First-principles data

GaInSbAs (Pmm2) by PET-MAD-S 1.6 (machine-learned potential) → ΔHf -0.28 eV/atom
Ni4SiGe3 (Pm) by WC (remark: doubtful: it includes the strain energy of another functional's geometry) → ΔHf -0.41 eV/atom